Relaxed structures from a DFT study of the reaction N-Si(SiCl3)(NH2)2* + NH3 → N-Si(NH2)3* + SiHCl3 (co-reactant's ligand exchange; following N-H* + Si2Cl6 → N-Si(SiCl3)Cl2* + HCl and then N-Si(SiCl3)Cl2* + NH3 → N-Si(SiCl3)Cl(NH2)* + HCl and then N-Si(SiCl3)Cl(NH2)* + NH3 → N-Si(SiCl3)(NH2)2* + HCl; the grafted Si is bonded to one NH of the surface; SiCl3 = trichlorosilyl) on β-Si3N4(0001) with 6.0 NH2 and 6.0 NH per nm²

They can include metastable forms, forms that only their symmetry keeps from distorting, and reference structures, such as a clean host or a free molecule. Many lattices were held, and may come from another functional. Learned potentials proposed many of the starting structures, and made any amorphous part.

A slab (3 Cl, 51 H, 72 N and 47 Si atoms), relaxed in r2SCAN+rVV10 with the first 60 atoms held:
173
Lattice="13.1581 0 0 -6.5791 11.3953 0 0 0 27.5" pbc="T T F"
H 10.907 0.976 6
H 6.859 1.361 6
H 1.971 1.461 6
H 4.328 4.775 6
H 0.28 5.159 6
H 8.55 5.26 6
H -2.251 8.573 6
H 6.859 8.958 6
H 1.971 9.058 6
H 4.546 1.866 6.36
H -0.657 2.727 6.36
H 9.268 3.005 6.359
H -2.033 5.664 6.36
H 5.922 6.525 6.36
H 2.69 6.803 6.359
H 4.546 9.463 6.36
H -0.657 10.323 6.36
H -3.89 10.602 6.359
N 8.772 0 7.197
Si 10.487 0.212 7.197
Si 7.731 1.378 7.197
Si 1.52 2.207 7.197
N -0.203 2.392 7.197
N 4.609 2.426 7.197
N 8.752 2.779 7.197
N 2.193 3.798 7.197
Si 3.908 4.011 7.197
Si 1.152 5.177 7.197
Si 8.099 6.006 7.197
N -1.97 6.225 7.197
N 6.376 6.19 7.197
N 2.173 6.577 7.197
N -4.386 7.597 7.197
Si -2.672 7.809 7.197
Si 7.731 8.975 7.197
Si 1.52 9.804 7.197
N -0.203 9.989 7.197
N 4.609 10.023 7.197
N -4.406 10.375 7.197
N 4.386 0 8.649
N 10.985 1.02 8.649
N 1.97 1.372 8.649
N 6.782 1.406 8.649
Si 5.059 1.591 8.649
Si -1.152 2.42 8.649
Si 9.251 3.586 8.649
N -2.193 3.798 8.649
N 4.406 4.818 8.649
N 0.203 5.205 8.649
N 8.549 5.171 8.649
Si -1.52 5.39 8.649
Si 5.427 6.218 8.649
Si 2.672 7.384 8.649
N 4.386 7.597 8.649
N -2.173 8.617 8.649
N 1.97 8.969 8.649
N 6.782 9.003 8.649
Si 5.059 9.188 8.649
Si -1.152 10.017 8.649
Si -3.908 11.183 8.649
Si 10.492 0.201 10.104
Si 7.737 1.385 10.102
Si 1.503 2.207 10.103
N -0.223 2.391 10.099
N 4.617 2.413 10.095
N 8.761 2.789 10.095
N 2.192 3.798 10.13
Si 3.914 3.997 10.101
Si 1.159 5.188 10.1
Si 8.087 6.011 10.098
N -1.962 6.212 10.094
N 6.362 6.188 10.094
N 2.183 6.589 10.092
N -4.386 7.6 10.127
Si -2.665 7.799 10.102
Si 7.74 8.99 10.101
Si 1.505 9.802 10.103
N -0.218 9.988 10.094
N 4.618 10.01 10.095
N -4.4 10.392 10.094
N 2.193 11.392 10.128
Si 9.245 3.607 11.547
Si 2.675 7.398 11.549
N 4.384 0.004 11.642
N 10.985 1 11.562
N 1.949 1.378 11.557
N 6.797 1.416 11.555
Si 5.079 1.588 11.558
Si -1.166 2.404 11.563
N 4.412 4.797 11.556
N 0.216 5.224 11.554
N 8.539 5.183 11.552
Si -1.505 5.389 11.556
Si 5.418 6.201 11.555
N 4.392 7.594 11.644
N -2.168 8.603 11.552
N 1.948 8.966 11.561
N 6.798 9.016 11.554
Si 5.08 9.182 11.553
Si -1.166 10.01 11.553
Si -3.912 11.202 11.555
N -2.194 3.8 11.656
N -0.159 2.424 12.946
N 4.579 2.452 12.944
N 8.721 2.741 12.925
N 6.423 6.215 12.938
N -2.018 6.26 12.935
N 2.207 6.509 12.939
N -0.164 10.025 12.931
N 4.568 10.047 12.933
N -4.404 10.328 12.935
Si 10.468 0.213 13.028
Si 7.712 1.362 13.028
Si 1.538 2.207 13.024
Si 3.904 4.016 13.022
Si 1.15 5.156 13.011
Si 8.117 6.016 13.01
Si -2.679 7.837 13.021
Si 7.727 8.967 13.018
Si 1.525 9.815 13.016
N 8.766 0.003 13.157
N 2.196 3.796 13.176
N -4.385 7.6 13.174
H 4.177 1.818 13.636
H -0.491 3.104 13.631
H -2.41 5.625 13.629
H 3.015 6.365 13.555
H 6.087 6.903 13.615
H -3.645 10.276 13.618
H -0.521 10.668 13.639
H 9.335 2.925 13.708
H 4.226 9.418 13.657
H 1.936 7.911 14.183
N 2.103 1.381 14.429
N 4.319 4.941 14.413
N 0.142 5.132 14.419
N 8.65 5.182 14.446
N -2.266 8.743 14.424
N 1.998 8.912 14.419
N 6.735 8.893 14.424
N 10.984 0.894 14.534
H 11.958 1.18 14.544
N 6.771 1.285 14.46
H -0.466 5.941 14.496
H 1.803 0.426 14.57
H 8.163 4.315 14.643
H 5.282 5.194 14.574
H -1.297 8.954 14.626
H 6.079 9.64 14.607
H 6.099 2.004 14.681
H 10.429 1.641 14.932
H 7.233 0.888 15.27
H 2.054 1.919 15.284
H 3.833 4.722 15.272
H 0.691 5.034 15.267
H 8.59 5.788 15.258
H -2.723 8.42 15.268
H 7.211 8.614 15.27
H 3.11 11.16 15.93
Si 1.712 9.262 16.056
H -1.763 5.81 16.332
N 2.294 10.824 16.443
N 0.106 9.17 16.618
H -0.408 8.295 16.722
Cl 4.91 7.47 16.871
N -1.436 6.427 17.071
H -0.273 9.901 17.202
Si 2.912 7.678 17.333
Cl 2.167 5.721 17.36
H 2.355 11.087 17.418
H -0.658 5.948 17.516
H -2.178 6.471 17.763
Cl 2.834 8.292 19.305

A slab (3 Cl, 51 H, 72 N and 47 Si atoms), relaxed in r2SCAN+rVV10 with the first 60 atoms held:
173
Lattice="13.1581 0 0 -6.5791 11.3953 0 0 0 27.5" pbc="T T F"
H 10.907 0.976 6
H 6.859 1.361 6
H 1.971 1.461 6
H 4.328 4.775 6
H 0.28 5.159 6
H 8.55 5.26 6
H -2.251 8.573 6
H 6.859 8.958 6
H 1.971 9.058 6
H 4.546 1.866 6.36
H -0.657 2.727 6.36
H 9.268 3.005 6.359
H -2.033 5.664 6.36
H 5.922 6.525 6.36
H 2.69 6.803 6.359
H 4.546 9.463 6.36
H -0.657 10.323 6.36
H -3.89 10.602 6.359
N 8.772 0 7.197
Si 10.487 0.212 7.197
Si 7.731 1.378 7.197
Si 1.52 2.207 7.197
N -0.203 2.392 7.197
N 4.609 2.426 7.197
N 8.752 2.779 7.197
N 2.193 3.798 7.197
Si 3.908 4.011 7.197
Si 1.152 5.177 7.197
Si 8.099 6.006 7.197
N -1.97 6.225 7.197
N 6.376 6.19 7.197
N 2.173 6.577 7.197
N -4.386 7.597 7.197
Si -2.672 7.809 7.197
Si 7.731 8.975 7.197
Si 1.52 9.804 7.197
N -0.203 9.989 7.197
N 4.609 10.023 7.197
N -4.406 10.375 7.197
N 4.386 0 8.649
N 10.985 1.02 8.649
N 1.97 1.372 8.649
N 6.782 1.406 8.649
Si 5.059 1.591 8.649
Si -1.152 2.42 8.649
Si 9.251 3.586 8.649
N -2.193 3.798 8.649
N 4.406 4.818 8.649
N 0.203 5.205 8.649
N 8.549 5.171 8.649
Si -1.52 5.39 8.649
Si 5.427 6.218 8.649
Si 2.672 7.384 8.649
N 4.386 7.597 8.649
N -2.173 8.617 8.649
N 1.97 8.969 8.649
N 6.782 9.003 8.649
Si 5.059 9.188 8.649
Si -1.152 10.017 8.649
Si -3.908 11.183 8.649
Si 10.492 0.2 10.1
Si 7.738 1.388 10.102
Si 1.505 2.208 10.102
N -0.219 2.394 10.095
N 4.615 2.412 10.095
N 8.76 2.79 10.094
N 2.192 3.799 10.131
Si 3.913 3.998 10.101
Si 1.157 5.188 10.101
Si 8.086 6.008 10.101
N -1.962 6.212 10.094
N 6.361 6.19 10.093
N 2.183 6.589 10.093
N -4.386 7.599 10.132
Si -2.664 7.798 10.102
Si 7.738 8.989 10.101
Si 1.505 9.801 10.105
N -0.219 9.987 10.096
N 4.615 10.008 10.095
N -4.399 10.391 10.094
N 2.193 11.391 10.13
N 4.384 0.001 11.646
N 10.994 1.001 11.551
N 1.951 1.378 11.557
N 6.794 1.418 11.553
Si 5.077 1.587 11.556
Si -1.163 2.409 11.557
Si 9.244 3.601 11.556
N -2.194 3.799 11.649
N 4.411 4.799 11.554
N 0.215 5.228 11.557
N 8.533 5.176 11.554
Si -1.508 5.387 11.557
Si 5.419 6.202 11.555
Si 2.673 7.395 11.551
N 4.389 7.596 11.648
N -2.166 8.6 11.557
N 1.944 8.962 11.566
N 6.793 9.021 11.554
Si 5.075 9.185 11.555
Si -1.165 10.008 11.557
Si -3.913 11.201 11.554
N -0.157 2.426 12.939
N 4.576 2.451 12.941
N 8.743 2.73 12.937
N 6.423 6.216 12.935
N -2.024 6.253 12.938
N 2.206 6.51 12.947
N -0.166 10.027 12.945
N 4.553 10.051 12.939
N -4.407 10.325 12.935
Si 10.468 0.236 13.015
Si 7.718 1.366 13.02
Si 1.537 2.21 13.021
Si 3.904 4.017 13.018
Si 1.145 5.156 13.017
Si 8.117 6.006 13.018
Si -2.685 7.828 13.02
Si 7.725 8.961 13.013
Si 1.527 9.819 13.019
N 8.767 0 13.155
N 2.197 3.798 13.177
N 8.77 7.598 13.18
H 4.173 1.819 13.634
H 9.501 2.676 13.62
H -0.489 3.116 13.616
H -2.458 5.62 13.613
H 3.02 6.353 13.552
H 6.085 6.898 13.616
H 4.134 9.416 13.618
H -3.641 10.266 13.608
H -0.486 10.739 13.607
H 1.962 7.907 14.175
N 10.882 1.153 14.408
N 6.745 1.261 14.437
N 2.096 1.377 14.427
N 4.33 4.943 14.409
N 0.132 5.101 14.412
N 8.681 5.178 14.424
N -2.264 8.738 14.417
N 2.018 8.908 14.423
N 6.715 8.889 14.405
H -0.568 5.828 14.488
H 5.979 9.571 14.513
H 1.806 0.416 14.55
H 11.846 1.415 14.556
H 6.098 2.007 14.65
H 8.371 4.225 14.561
H 5.302 5.168 14.563
H -1.334 9.102 14.557
H 7.247 0.935 15.255
H 10.406 0.87 15.255
H 2.041 1.905 15.288
H 3.856 4.702 15.269
H 0.633 4.981 15.283
H 8.621 5.713 15.281
H -2.755 8.543 15.276
H 7.143 8.622 15.28
Si 1.847 9.219 16.078
H 5.942 11.053 16.177
H -0.336 8.339 16.261
N 0.222 9.1 16.626
N 2.436 10.733 16.614
H 3.445 10.823 16.78
Cl 5.058 7.335 16.995
N 5.479 10.915 17.072
Cl 2.236 5.666 17.293
Si 3.03 7.59 17.327
H 5.789 10.017 17.431
H 1.937 11.14 17.395
H 0.013 9.24 17.606
H 12.415 0.234 17.699
Cl 2.86 8.185 19.304

A slab (3 Cl, 51 H, 72 N and 47 Si atoms), relaxed in r2SCAN+rVV10 with the first 60 atoms held:
173
Lattice="13.1581 0 0 -6.5791 11.3953 0 0 0 27.5" pbc="T T F"
H 10.907 0.976 6
H 6.859 1.361 6
H 1.971 1.461 6
H 4.328 4.775 6
H 0.28 5.159 6
H 8.55 5.26 6
H -2.251 8.573 6
H 6.859 8.958 6
H 1.971 9.058 6
H 4.546 1.866 6.36
H -0.657 2.727 6.36
H 9.268 3.005 6.359
H -2.033 5.664 6.36
H 5.922 6.525 6.36
H 2.69 6.803 6.359
H 4.546 9.463 6.36
H -0.657 10.323 6.36
H -3.89 10.602 6.359
N 8.772 0 7.197
Si 10.487 0.212 7.197
Si 7.731 1.378 7.197
Si 1.52 2.207 7.197
N -0.203 2.392 7.197
N 4.609 2.426 7.197
N 8.752 2.779 7.197
N 2.193 3.798 7.197
Si 3.908 4.011 7.197
Si 1.152 5.177 7.197
Si 8.099 6.006 7.197
N -1.97 6.225 7.197
N 6.376 6.19 7.197
N 2.173 6.577 7.197
N -4.386 7.597 7.197
Si -2.672 7.809 7.197
Si 7.731 8.975 7.197
Si 1.52 9.804 7.197
N -0.203 9.989 7.197
N 4.609 10.023 7.197
N -4.406 10.375 7.197
N 4.386 0 8.649
N 10.985 1.02 8.649
N 1.97 1.372 8.649
N 6.782 1.406 8.649
Si 5.059 1.591 8.649
Si -1.152 2.42 8.649
Si 9.251 3.586 8.649
N -2.193 3.798 8.649
N 4.406 4.818 8.649
N 0.203 5.205 8.649
N 8.549 5.171 8.649
Si -1.52 5.39 8.649
Si 5.427 6.218 8.649
Si 2.672 7.384 8.649
N 4.386 7.597 8.649
N -2.173 8.617 8.649
N 1.97 8.969 8.649
N 6.782 9.003 8.649
Si 5.059 9.188 8.649
Si -1.152 10.017 8.649
Si -3.908 11.183 8.649
Si 10.491 0.199 10.098
Si 7.737 1.383 10.104
Si 1.506 2.211 10.099
N -0.22 2.394 10.093
N 4.62 2.412 10.098
N 8.756 2.79 10.094
N 2.194 3.8 10.127
Si 3.915 3.997 10.102
Si 1.16 5.191 10.098
Si 8.086 6.011 10.099
N -1.962 6.214 10.091
N 6.36 6.19 10.094
N 2.184 6.592 10.095
N -4.384 7.599 10.125
Si -2.664 7.801 10.103
Si 7.738 8.985 10.102
Si 1.504 9.799 10.108
N -0.221 9.986 10.098
N 4.618 10.01 10.096
N -4.399 10.389 10.095
N 2.193 11.389 10.131
N 10.98 1.012 11.544
Si 9.237 3.607 11.548
N 0.213 5.219 11.548
Si -1.508 5.388 11.55
N 1.956 1.382 11.551
N 6.799 1.403 11.559
Si 5.082 1.586 11.56
Si -1.169 2.413 11.551
N 10.958 3.801 11.65
N 4.41 4.801 11.555
N 8.536 5.185 11.551
Si 5.418 6.205 11.556
Si 2.673 7.4 11.556
N -2.17 8.6 11.56
N 1.946 8.967 11.569
N 6.798 9.007 11.556
Si 5.081 9.19 11.558
Si -1.163 10.004 11.562
Si -3.914 11.202 11.55
N 4.384 0 11.657
N 4.391 7.6 11.656
N -0.158 2.436 12.932
N 4.58 2.457 12.944
N 8.707 2.742 12.925
N 6.421 6.202 12.94
N -2.018 6.256 12.926
N 2.195 6.505 12.939
N -0.156 10.025 12.948
N 4.591 10.083 12.929
N -4.44 10.338 12.928
Si 10.47 0.242 13.012
Si 7.712 1.358 13.038
Si 1.537 2.209 13.013
Si 3.903 4.022 13.02
Si 1.142 5.152 13.007
Si 8.117 6.011 13.016
Si -2.69 7.821 13.027
Si 7.711 8.961 13.031
Si 1.54 9.803 13.042
N 2.196 3.794 13.173
N 8.766 7.602 13.172
N 2.194 11.393 13.188
H 4.199 1.823 13.645
H -0.46 3.166 13.582
H -2.387 5.622 13.634
H 2.995 6.372 13.566
H 6.074 6.873 13.625
H -0.476 10.74 13.605
H 9.325 2.928 13.705
H 4.313 9.47 13.692
H -3.787 10.476 13.691
H 1.93 7.9 14.257
N 2.068 1.376 14.438
H 11.882 1.491 14.419
N 4.31 4.941 14.42
N 0.117 5.08 14.395
N 8.663 5.185 14.441
N 2.018 8.902 14.44
N 10.979 1.033 14.463
N 6.766 1.273 14.462
H -0.526 5.853 14.516
N -2.175 8.552 14.501
N 6.758 8.881 14.453
H -1.279 9.026 14.474
H 1.602 0.502 14.647
H 5.277 5.169 14.6
H 6.095 1.983 14.707
H 8.174 4.339 14.702
H 6.032 9.531 14.716
H 10.309 1.598 14.966
H -2.848 9.083 15.036
H 8.766 5.794 15.243
H 7.126 8.378 15.247
H 7.129 0.745 15.251
H 2.067 1.973 15.256
H 3.817 4.705 15.271
H 0.627 4.913 15.253
H 4.26 10.984 15.676
Si 2.492 9.379 16.003
N 4.038 10.09 16.135
H -1.329 7.877 16.396
N 1.258 10.357 16.694
H 0.389 9.839 16.859
H 4.601 9.935 16.959
Cl 4.971 6.928 17.248
Cl 1.926 5.728 17.294
N -0.831 8.072 17.266
Si 2.988 7.512 17.396
H -0.314 7.233 17.513
H 1.517 10.837 17.548
H -1.532 8.199 17.989
Cl 2.752 8.151 19.346

A slab (3 Cl, 51 H, 72 N and 47 Si atoms), relaxed in r2SCAN+rVV10 with the first 60 atoms held:
173
Lattice="13.1581 0 0 -6.5791 11.3953 0 0 0 27.5" pbc="T T F"
H 10.907 0.976 6
H 6.859 1.361 6
H 1.971 1.461 6
H 4.328 4.775 6
H 0.28 5.159 6
H 8.55 5.26 6
H -2.251 8.573 6
H 6.859 8.958 6
H 1.971 9.058 6
H 4.546 1.866 6.36
H -0.657 2.727 6.36
H 9.268 3.005 6.359
H -2.033 5.664 6.36
H 5.922 6.525 6.36
H 2.69 6.803 6.359
H 4.546 9.463 6.36
H -0.657 10.323 6.36
H -3.89 10.602 6.359
N 8.772 0 7.197
Si 10.487 0.212 7.197
Si 7.731 1.378 7.197
Si 1.52 2.207 7.197
N -0.203 2.392 7.197
N 4.609 2.426 7.197
N 8.752 2.779 7.197
N 2.193 3.798 7.197
Si 3.908 4.011 7.197
Si 1.152 5.177 7.197
Si 8.099 6.006 7.197
N -1.97 6.225 7.197
N 6.376 6.19 7.197
N 2.173 6.577 7.197
N -4.386 7.597 7.197
Si -2.672 7.809 7.197
Si 7.731 8.975 7.197
Si 1.52 9.804 7.197
N -0.203 9.989 7.197
N 4.609 10.023 7.197
N -4.406 10.375 7.197
N 4.386 0 8.649
N 10.985 1.02 8.649
N 1.97 1.372 8.649
N 6.782 1.406 8.649
Si 5.059 1.591 8.649
Si -1.152 2.42 8.649
Si 9.251 3.586 8.649
N -2.193 3.798 8.649
N 4.406 4.818 8.649
N 0.203 5.205 8.649
N 8.549 5.171 8.649
Si -1.52 5.39 8.649
Si 5.427 6.218 8.649
Si 2.672 7.384 8.649
N 4.386 7.597 8.649
N -2.173 8.617 8.649
N 1.97 8.969 8.649
N 6.782 9.003 8.649
Si 5.059 9.188 8.649
Si -1.152 10.017 8.649
Si -3.908 11.183 8.649
Si 10.494 0.2 10.105
Si 7.739 1.387 10.1
Si 1.503 2.207 10.103
N -0.222 2.388 10.098
N 4.615 2.413 10.092
N 8.763 2.788 10.091
N 2.191 3.798 10.13
Si 3.912 3.997 10.099
Si 1.16 5.19 10.102
Si 8.086 6.01 10.098
N -1.961 6.212 10.094
N 6.361 6.19 10.092
N 2.181 6.593 10.097
N -4.385 7.599 10.128
Si -2.665 7.798 10.1
Si 7.738 8.988 10.103
Si 1.505 9.802 10.107
N -0.22 9.99 10.094
N 4.618 10.009 10.097
N -4.401 10.391 10.096
N 2.194 11.392 10.131
Si 9.249 3.606 11.543
N 4.408 4.801 11.55
N 8.539 5.179 11.548
Si -1.17 10.014 11.55
N 4.379 0.006 11.643
N 10.989 0.995 11.566
N 1.945 1.377 11.559
N 6.797 1.422 11.55
Si 5.078 1.59 11.554
Si -1.165 2.4 11.562
N -2.19 3.795 11.646
N 0.218 5.225 11.557
Si -1.502 5.382 11.552
Si 5.416 6.203 11.552
Si 2.668 7.403 11.558
N 4.388 7.595 11.646
N -2.168 8.602 11.554
N 1.937 8.97 11.572
N 6.798 9.014 11.558
Si 5.079 9.181 11.555
Si -3.916 11.202 11.557
N 4.565 2.457 12.931
N 8.741 2.734 12.919
N -2.022 6.244 12.93
N 6.426 6.213 12.929
N -0.177 10.041 12.933
N 4.564 10.046 12.932
N -4.406 10.322 12.939
Si 10.467 0.214 13.033
Si 7.714 1.371 13.023
Si 1.538 2.213 13.022
N -0.162 2.428 12.95
Si 3.9 4.024 13.015
Si 1.145 5.164 13.022
Si 8.119 6.007 13.011
N 2.195 6.52 12.95
Si -2.681 7.817 13.008
Si 7.723 8.958 13.026
Si 1.512 9.821 13.032
N 8.762 0.005 13.177
N 2.194 3.802 13.176
N -4.382 7.595 13.178
H 4.173 1.825 13.629
H -0.473 3.15 13.605
H -2.425 5.61 13.62
H 2.996 6.393 13.577
H 6.087 6.893 13.612
H -3.663 10.3 13.637
H -0.524 10.709 13.622
H 9.422 2.831 13.664
H 4.273 9.418 13.678
H 1.878 7.933 14.278
N 6.744 1.332 14.429
N 2.101 1.384 14.435
N 4.34 4.94 14.403
N 0.139 5.093 14.423
N 8.661 5.17 14.43
N -2.198 8.675 14.44
N 6.736 8.864 14.433
N 10.972 0.934 14.519
H 11.865 1.411 14.524
H -1.193 8.802 14.522
N 1.924 8.939 14.458
H 1.754 0.443 14.573
H 6.106 2.086 14.629
H 8.241 4.268 14.613
H 5.311 5.164 14.56
H -0.519 5.85 14.555
H 6.055 9.575 14.652
H 10.287 1.413 15.087
H 7.148 0.888 15.248
H 1.992 1.932 15.281
H 3.843 4.746 15.26
H 0.649 4.92 15.282
H 8.64 5.743 15.265
H -2.54 8.203 15.272
H 7.193 8.524 15.268
H -2.174 10.415 15.718
H 4.261 10.638 15.908
H 4.53 0.582 16.143
Si 2.254 9.422 16.052
N 3.898 9.794 16.357
H 0.202 10.646 16.521
N -1.827 11.035 16.451
N 1.227 10.699 16.558
Cl 2.504 5.751 17.294
H 4.258 9.701 17.297
H -2.386 10.856 17.28
Cl -0.368 7.348 17.36
H 1.505 11.173 17.408
Si 1.677 7.645 17.486
Cl 2.076 8.211 19.431

A slab (3 Cl, 48 H, 71 N and 47 Si atoms), relaxed in r2SCAN+rVV10 with the first 60 atoms held:
169
Lattice="13.1581 0 0 -6.5791 11.3953 0 0 0 27.5" pbc="T T F"
H 10.907 0.976 6
H 6.859 1.361 6
H 1.971 1.461 6
H 4.328 4.775 6
H 0.28 5.159 6
H 8.55 5.26 6
H -2.251 8.573 6
H 6.859 8.958 6
H 1.971 9.058 6
H 4.546 1.866 6.36
H -0.657 2.727 6.36
H 9.268 3.005 6.359
H -2.033 5.664 6.36
H 5.922 6.525 6.36
H 2.69 6.803 6.359
H 4.546 9.463 6.36
H -0.657 10.323 6.36
H -3.89 10.602 6.359
N 8.772 0 7.197
Si 10.487 0.212 7.197
Si 7.731 1.378 7.197
Si 1.52 2.207 7.197
N -0.203 2.392 7.197
N 4.609 2.426 7.197
N 8.752 2.779 7.197
N 2.193 3.798 7.197
Si 3.908 4.011 7.197
Si 1.152 5.177 7.197
Si 8.099 6.006 7.197
N -1.97 6.225 7.197
N 6.376 6.19 7.197
N 2.173 6.577 7.197
N -4.386 7.597 7.197
Si -2.672 7.809 7.197
Si 7.731 8.975 7.197
Si 1.52 9.804 7.197
N -0.203 9.989 7.197
N 4.609 10.023 7.197
N -4.406 10.375 7.197
N 4.386 0 8.649
N 10.985 1.02 8.649
N 1.97 1.372 8.649
N 6.782 1.406 8.649
Si 5.059 1.591 8.649
Si -1.152 2.42 8.649
Si 9.251 3.586 8.649
N -2.193 3.798 8.649
N 4.406 4.818 8.649
N 0.203 5.205 8.649
N 8.549 5.171 8.649
Si -1.52 5.39 8.649
Si 5.427 6.218 8.649
Si 2.672 7.384 8.649
N 4.386 7.597 8.649
N -2.173 8.617 8.649
N 1.97 8.969 8.649
N 6.782 9.003 8.649
Si 5.059 9.188 8.649
Si -1.152 10.017 8.649
Si -3.908 11.183 8.649
Si 10.492 0.201 10.102
Si 7.737 1.384 10.102
Si 1.504 2.208 10.102
N -0.222 2.392 10.097
N 4.617 2.413 10.095
N 8.76 2.789 10.096
N 2.192 3.799 10.13
Si 3.914 3.997 10.101
Si 1.159 5.189 10.101
Si 8.087 6.012 10.099
N -1.962 6.212 10.094
N 6.362 6.189 10.094
N 2.183 6.589 10.094
N -4.385 7.601 10.128
Si -2.664 7.799 10.102
Si 7.739 8.99 10.1
Si 1.505 9.802 10.103
N -0.219 9.987 10.095
N 4.618 10.01 10.096
N -4.4 10.392 10.094
N 2.193 11.391 10.126
Si 9.246 3.608 11.548
N 4.384 0.003 11.644
N 10.983 1.003 11.557
N 1.952 1.379 11.555
N 6.796 1.41 11.553
Si 5.079 1.587 11.557
Si -1.166 2.405 11.561
N 4.411 4.799 11.555
N 0.217 5.226 11.556
N 8.541 5.186 11.552
Si -1.504 5.389 11.556
Si 5.417 6.202 11.554
Si 2.673 7.398 11.552
N 4.39 7.596 11.647
N -2.167 8.601 11.556
N 1.948 8.967 11.561
N 6.798 9.015 11.554
Si 5.08 9.184 11.554
Si -1.166 10.008 11.556
Si -3.912 11.203 11.554
N -2.193 3.801 11.654
N -0.157 2.421 12.941
N 4.581 2.453 12.944
N 8.716 2.743 12.922
N 6.422 6.215 12.937
N -2.016 6.258 12.937
N 2.201 6.513 12.945
N -0.164 10.019 12.937
N 4.57 10.053 12.934
N -4.406 10.328 12.934
Si 10.467 0.219 13.022
Si 7.71 1.365 13.028
Si 1.539 2.208 13.021
Si 3.904 4.018 13.021
Si 1.147 5.157 13.016
Si 8.116 6.016 13.012
Si -2.677 7.833 13.024
Si 7.727 8.965 13.018
Si 1.527 9.819 13.014
N 8.765 0.006 13.151
N 2.197 3.798 13.174
N -4.383 7.6 13.177
H 4.177 1.821 13.636
H -0.488 3.098 13.629
H -2.404 5.62 13.631
H 3.01 6.367 13.56
H 6.084 6.898 13.616
H -3.649 10.287 13.617
H -0.516 10.671 13.639
H 9.254 3.005 13.738
H 4.223 9.424 13.655
H 1.948 7.922 14.2
N 2.104 1.382 14.427
N 4.317 4.944 14.414
N 0.138 5.101 14.417
N 8.639 5.176 14.444
N -2.265 8.728 14.434
N 2.013 8.925 14.421
N 6.735 8.892 14.423
N 10.988 0.903 14.527
H 11.979 1.128 14.536
N 6.771 1.287 14.459
H -0.52 5.863 14.521
H 1.794 0.43 14.569
H 5.281 5.194 14.579
H 6.079 9.636 14.611
H 6.095 2.003 14.678
H 8.102 4.354 14.692
H -1.314 8.977 14.666
H 10.49 1.72 14.859
H 8.694 5.792 15.248
H 7.238 0.898 15.272
H 2.054 1.922 15.281
H 3.828 4.725 15.271
H 0.654 4.956 15.277
H -2.807 8.52 15.261
H 7.195 8.586 15.269
H 3.141 11.243 15.88
Si 1.797 9.309 16.058
N 2.35 10.883 16.419
N 0.178 9.215 16.637
H -0.256 8.31 16.764
Cl 4.971 7.455 16.916
Cl 2.141 5.826 17.374
Si 2.978 7.733 17.352
H -0.124 9.852 17.361
H 2.437 11.149 17.391
Cl 2.895 8.388 19.311
